{"formula": "trigonal GaAlSbP", "sg": "P3m1", "xc": "PET-OMAD-S (machine-learned potential)", "remark": "doubtful: the cell and its end members may not have kept one structure", "E_mix (ref. GaAlP2 and GaAlSb2, both P3m1) [meV atom⁻¹]": 105.8}